Simulation summary

Calculations on the reaction As-Se + HF → As-F + H-Se of one molecule with one As-Se bond in amorphous As2Se3 (at one 2.4 Å bond picked as typical, with the attacked As bonded to 3 Se, and the leaving Se to 2 As at an angle of 100° to the bond) with r²SCAN+rVV10 (remark: a learned potential made the glass) yield a zero-point correction to the energy of the molecule beside the bond before it reacts (relative to the free gas and the empty glass) of 0.04 eV and a zero-point correction to the reaction energy (from the free gas and the empty glass) of 0.00 eV.